Calculations on the Mg-Ti pair (Mg_Al–Ti_Al) in AlN (charge -1, spin 1/2, about Cs symmetry, nucleus: Al with 4 N at 1.87 to 1.91 Å, 3.18 Å from the atom with the most spin, mean of 2 alike) with r2SCAN on HSE06 geometries (remark: the isotropic part lacks core polarization) yield a ²⁷Al Fermi contact coupling A_iso of 10.7 MHz and a ²⁷Al anisotropic hyperfine constant b (A∥ = a + 2b) of 1.04 MHz.